Computed values

ZrSnTe4, two-dimensional crystal, -1% in-plane biaxial strain
functional: GGA-PBE
calculated E_gap: 0.00 eV